DFT results

Compound, Symmetry, System, Theory, Remark, Result
CoAg4Al3, R3m, ferromagnetic (0001) sheets with alternating magnetization, PBEsol, -, net magnetic moment μ 0.00 Bohr magnetons per atom
TaWMo2C4, P3m1, "under biaxial strain of +2% in the (0001) plane, other dimensions fixed", PBEsol, -, average DOS within approximately ±0.2 eV of the Fermi level 0.349 states/eV per atom; strain energy 21.16 meV atom⁻¹; half-trace of the in-plane stress tensor (compression negative) 15.60 GPa
NaBaCdSb, P4_2/mmc, -, WC, doubtful: it includes the strain energy of another functional's geometry, relative energy E_rel (reference: F-43m ordering) 99.89 meV atom⁻¹
TiCr6Ge6, P6/mmm, -, SOGGA, -, E_f -0.25 eV per atom